Calculated properties

α-cristobalite SiO2(101) with 4.9 single silanols per nm², band of the torsion of OH bonded to Ru (mixed with the torsion of OH bonded to Si; one mode per cell) at the reacting site after the step O-Ru(C5H5)* + H2O → O-Ru(OH)* + CpH (earlier: RuCp2 binds at O-H and loses Cp as CpH), 1.6 nm² cell by DFT-PBEsol (remark: such values missed their lab check in r2SCAN+rVV10; the product may have lower forms; less sure, as it couples to atoms that were held) => harm. freq. 445 1/cm
β-Si3N4(0001) with 6.0 NH2 and 6.0 NH per nm², band of the N-H stretch of hydrogen-bonded NH bonded to two Si (one mode per cell) at the reacting site after the step Ru(dmbd)(CO)3 → Ru(dmbd)(CO)2* + CO (dmbd = 2,3-dimethylbutadiene), 1.5 nm² cell by DFT-PBEsol (remark: such values missed their lab check in r2SCAN+rVV10; the product may have lower forms) => harm. freq. 3375 1/cm
otherwise H-passivated (110) surface of Si, band of the umbrella of GeH3 bonded to Ge (one mode per cell) at the reacting site after the step Ge2H6(g) → Ge2H5* + H* (at two bonded surface atoms (bare Si and bare Si)), supercell cross-section 1.3 nm² by r²SCAN+rVV10 (remark: the product may have lower forms) => harm. freq. 783 1/cm, harmonic wavenumber with deuterium substituted for hydrogen 562 1/cm